First-principles data

FeNi4 in C2/m was studied in DFT (PBE), where its minimum distance from Fe to its nearest neighbors equals 2.491 Å and its longest Fe–neighbour distance in the first coordination sphere equals 2.512 Å.
ferberite (FeWO4) in P2/c was studied in DFT (PBEsol), where its minimum distance from Fe to its nearest neighbors equals 2.045 Å and its longest Fe–neighbour distance in the first coordination sphere equals 2.065 Å.
Within DFT (PBE), Fe3NiB4 (iron nickel boride) in Pm is found to have a minimum distance from Fe to its nearest neighbors of 2.115 Å and a longest Fe–neighbour distance in the first coordination sphere of 2.170 Å.
Within DFT (PBEsol), the Mn-Fe-Co compound Mn3Fe4Co in C2/m is found to have a minimum distance from Fe to its nearest neighbors of 2.406 Å and a longest Fe–neighbour distance in the first coordination sphere of 2.425 Å.
LuFe2O4 in C2/m was studied in DFT (PBE), where its minimum distance from Fe to its nearest neighbors equals 1.950 Å and its longest Fe–neighbour distance in the first coordination sphere equals 2.200 Å.
A sheet of Fe2SSe (+1.5% uniaxial strain along a shortest lattice vector) was studied in DFT (PBEsol) (remark: doubtful), where its minimum distance from Fe to its nearest neighbors equals 2.131 Å.
FeNi2B3 (iron nickel boride) in C2/m was studied in DFT (PBE), where its minimum distance from Fe to its nearest neighbors equals 2.114 Å and its longest Fe–neighbour distance in the first coordination sphere equals 2.148 Å.
Within DFT (PBEsol), the Zr-Ti-Fe-Ni compound ZrTi2FeNi2 in P21/m is found to have a minimum distance from Fe to its nearest neighbors of 2.520 Å and a longest Fe–neighbour distance in the first coordination sphere of 2.995 Å.
Within DFT (PBE), FeTaO4 in P21/c is found to have a minimum distance from Fe to its nearest neighbors of 2.033 Å and a longest Fe–neighbour distance in the first coordination sphere of 2.065 Å.
CoFe in Cm was studied in DFT (PBEsol), where its minimum distance from Fe to its nearest neighbors equals 2.405 Å and its longest Fe–neighbour distance in the first coordination sphere equals 2.431 Å.
Rb4AgFeF8 in C2/m (-1% uniaxial strain along [010]) was studied in DFT (PBEsol) (remark: not the ground state; doubtful), where its minimum distance from Fe to its nearest neighbors equals 1.912 Å.
Fe3CoB4 (iron cobalt boride) in Pm was studied in DFT (r2SCAN), where its minimum distance from Fe to its nearest neighbors equals 2.101 Å and its longest Fe–neighbour distance in the first coordination sphere equals 2.196 Å.
Within DFT (PBEsol), the Mn-Fe-Ni compound MnFe2Ni3 in C2/m is found to have a minimum distance from Fe to its nearest neighbors of 2.420 Å and a longest Fe–neighbour distance in the first coordination sphere of 2.521 Å.
Within DFT (PBEsol), Fe1 O2 Se2 Ta1 in P2/m is found to have a minimum distance from Fe to its nearest neighbors of 2.134 Å and a longest Fe–neighbour distance in the first coordination sphere of 2.134 Å.